an O vacancy holding one H in amorphous In-Ga-Zn oxide (In:Ga:Zn = 4:2:3), charge 0, with H bonded to Ga at 1.62 Å, In at 2.06 Å, and 2.36 Å from the nearest O
functional: DFT (r2SCAN)
remark: a learned potential made the glass
Bader charge of H: -0.43 e

orthorhombic titanium disilicide (space group Fddd, orthorhombic), hydrogen interstitial, H at its preferred site, with 2 Si and 2 Ti in its coordination shell
functional: DFT (r2SCAN)
Bader charge of H: -0.68 e
Bader volume of H: 4.4 Å³

orthorhombic nickel monosilicide (space group Pnma, orthorhombic), interstitial hydrogen (H(i)) diffusion, highest-lying saddle-point configuration for hydrogen migration in the [010] direction, with 2 Ni and 1 Si beside the migrating atom
functional: DFT (r2SCAN)
Bader charge of H: -0.38 e
Bader volume of H: 3.6 Å³

interstitial H in amorphous In-Zn oxide (In:Zn = 1:5), charge 0, with H bonded to Zn at 1.73 Å, Zn at 1.76 Å, and 2.44 Å from the nearest O
functional: DFT (r2SCAN)
remark: a learned potential made the glass
Bader charge of H: -0.26 e

cubic Mo3Al (space group Pm-3n, cubic), hydrogen interstitial, H at its preferred site, with 3 Mo and 1 Al in its coordination shell
functional: DFT (r2SCAN)
Bader charge of H: -0.64 e
Bader volume of H: 4.1 Å³

trigonal divanadium nitride (space group P-31m, trigonal), hydrogen interstitial, other low-energy H position, 6 V + 2 N coordination, distance to nearest ideal V site 1.96 Å
functional: DFT (r2SCAN)
Bader charge of H: -0.65 e
Bader volume of H: 4.3 Å³

trigonal Ni2Al3 (space group P-3m1, trigonal), interstitial hydrogen (H(i)) diffusion, highest saddle point for diffusion in the (001) plane, H coordinated by 3 Ni and 2 Al
functional: DFT (r2SCAN)
Bader charge of H: -0.70 e
Bader volume of H: 5.1 Å³

hexagonal zirconium boride (space group P6/mmm, hexagonal), interstitial hydrogen (H(i)) diffusion, rate-limiting transition state for 3D diffusion, H adjacent to 2 B
functional: DFT (r2SCAN)
Bader charge of H: -0.77 e
Bader volume of H: 4.0 Å³

H at an interstitial site in amorphous In-Ga-Zn oxide (In:Ga:Zn = 3:1:1 at. ratio), H attached to Zn (1.70 Å) and a second Zn (2.04 Å), 2.28 Å from the closest O, charge state q = 0
functional: DFT (r2SCAN)
remark: a learned potential made the glass
Bader charge of H: -0.11 e

an extra H atom in amorphous Pd80Si20, in one cell, at the most stable site, with nearby atoms Pd 1.76, Pd 1.94, Pd 1.96, Pd 2.05, Pd 2.15 Å away
functional: DFT (r2SCAN)
remark: a learned potential made the glass
Bader charge of H: -0.07 e
rough partial volume of H: 2.5 Å³
largest displacement of a host atom (one of Pd): 0.05 Å

O vacancy filled by one H in amorphous In-Ga-Zn oxide, In:Ga:Zn atomic ratio 4:1:1, q = 0, d(H–Ga) = 1.79 Å, d(H–In) = 1.84 Å, d_min(H···O) = 2.47 Å
functional: DFT (r2SCAN)
remark: a learned potential made the glass
Bader charge of H: -0.45 e

H interstitial in amorphous InGaZnO4, defect charge 0, Zn–H bond of 1.75 Å, H to nearest O 2.52 Å
functional: DFT (r2SCAN)
remark: a learned potential made the glass
Bader charge of H: -0.10 e

hexagonal cobalt metal (space group P6_3/mmc, hexagonal), (0001) cleavage through a layer of interstitial H, 9.56 H atoms/nm² (1 per 2 primitive surface cells), charge-neutral supercell, cleaved between atomic layers 1.98 Å apart, H on the relaxed cleavage surface
functional: DFT (PBEsol)
Bader charge of H: -0.25 e
shortest H-Co distance: 1.689 Å
height of H above the outermost host atom: 0.94 Å
magnetic moment of H: 0.02 μB

substitutional H on an O site in amorphous gallium zinc oxide (Ga/Zn = 5/1), H attached to Ga (1.55 Å) and a second Ga (2.18 Å), 2.46 Å from the closest O, charge state q = 0
functional: DFT (r2SCAN)
remark: a learned potential made the glass
Bader charge of H: -0.40 e

Ta2N (space group P-31m), interstitial H, another low site, H next to 6 Ta and 2 N, 2.14 Å from the nearest ideal Ta site
functional: DFT (r2SCAN)
Bader charge of H: -0.64 e
Bader volume of H: 4.5 Å³

O vacancy filled by one H in amorphous In-Ga-Zn oxide, In:Ga:Zn atomic ratio 1:3:2, q = 0, d(H–Zn) = 1.64 Å, d(H–Ga) = 1.80 Å, d_min(H···O) = 2.51 Å
functional: DFT (r2SCAN)
remark: a learned potential made the glass
Bader charge of H: -0.46 e